Simulation summary

Q: What does LDA on r²SCAN+rVV10 geometries give for a free-standing (100) film of 6 cation layers cut from polar orthorhombic (Pca21) HfO2 (polar axis c, 1×2 cell, bare, doped with 2 Sm for Hf and 1 O vacancy per 51 Å² cell, dopants in the outermost cation layer) (remark: not checked against measurements; the doped film is only metastable)?
A: The solution energy (taking up bixbyite Sm2O3 and giving off monoclinic HfO2) is -0.263 eV per Sm and the change on doping in the vacuum-level step (face near the dopants minus far face) is -1.38 eV.

Task: estimate the r²SCAN on r²SCAN+rVV10 geometries result for an unsupported (-111) nanosheet comprising 6 cationic layers of m-ZrO2 (P21/c) (samarium doping in the outermost cation plane, 2 Sm in place of Zr plus 1 O vacancy per 44 Å², bare surfaces) (remark: not checked against measurements).
Answer: solution energy (taking up bixbyite Sm2O3 and giving off monoclinic ZrO2) -0.384 eV per Sm and change on doping in the vacuum-level step (face near the dopants minus far face) -1.18 eV